DFT results

| Crystal | Symmetry | Case | Functional | Remark | Result |
|---|---|---|---|---|---|
| cubic Br6 Rb2 Ti1(331) surface | Fm-3m | terminated by 2 Br (out of RbBr3) over RbBr (out of RbBr3) and Ti | r2SCAN+rVV10 | - | outer atoms move out from slab middle (Br) 0.00 Å |
| tetragonal Ag1 Al1 Te4 Zn2(101) surface | I-42m | terminated by a half layer of Ag over Te | r2SCAN+rVV10 | - | outer atoms move out from slab middle (Ag) -0.96 Å |
| tetragonal Ba1 O5 Pt1 Sm2(100) surface | P4/mbm | terminated by Sm over 2 O | r2SCAN meta-GGA | The ionisation energy lies outside the usual range, so it may be wrong | outer atoms move out from slab middle (Sm) -0.41 Å |
| rhombohedral C2 V3(10-10) surface | R-3c | terminated by C2 V3 over C2 V3 | r2SCAN meta-GGA | - | outer atoms move out from slab middle (V) -0.14 Å |
| α-SnSe(011) surface | Pnma | terminated by Sn over Se | r2SCAN+rVV10 | - | outer atoms move out from slab middle (Sn) -0.52 Å |
| LiUN2 | I41/amd | (001) surface, ending in N over LiU | r2SCAN meta-GGA | - | outer atoms move out from slab middle (N) -0.53 Å |
| hexagonal Pb1 Pd1 Pr1(10-10) surface | P-62m | terminated by Pr over Pd | r2SCAN meta-GGA | - | outer atoms move out from slab middle (Pr) -0.23 Å |
| SrLaAgTe3 | Cmcm | (001) surface, ending in half a plane of SrAgTe over Te | r2SCAN+rVV10 | - | outer atoms move out from slab middle (Sr) -0.79 Å; outer atoms move out from slab middle (Te) 0.22 Å; outer atoms move out from slab middle (Ag) -0.35 Å |
| tetragonal F13 K1 Sb4(100) surface | I-4 | terminated by F over F, Sb and F | r2SCAN meta-GGA | - | outer atoms move out from slab middle (F) -0.07 Å |
| Mn2GeO4 | Pbam | (101) surface, ending in O over O | r2SCAN+U | - | outer atoms move out from slab middle (O) -0.26 Å |
| monoclinic P5 Y1(10-2) surface | P21/m | terminated by a half layer of P over YP2 | r2SCAN meta-GGA | - | outer atoms move out from slab middle (P) 0.02 Å |
| monoclinic C2 N1 Zr8(100) surface | C2/m | terminated by Zr over Zr3C | r2SCAN meta-GGA | - | outer atoms move out from slab middle (Zr) -0.07 Å |
| tetragonal Al1 Ir1 Pt1 Ti1(001) surface | I-4m2 | terminated by a half layer of IrPt over TiAl | r2SCAN meta-GGA | - | outer atoms move out from slab middle (Ir) -0.32 Å; outer atoms move out from slab middle (Pt) -0.26 Å |
| tetragonal Ag1 Cd2 In1 S4(101) surface | I-42m | terminated by a half layer of Ag over S | r2SCAN+rVV10 | - | outer atoms move out from slab middle (Ag) -1.03 Å |
| tetragonal Ba2 Li1 N1(001) surface | P42/nmc | terminated by Li over Ba | r2SCAN+rVV10 | - | outer atoms move out from slab middle (Li) -0.02 Å |
| KReO4 | I41/a | (101) surface, ending in K over O | r2SCAN meta-GGA | - | outer atoms move out from slab middle (K) -0.22 Å |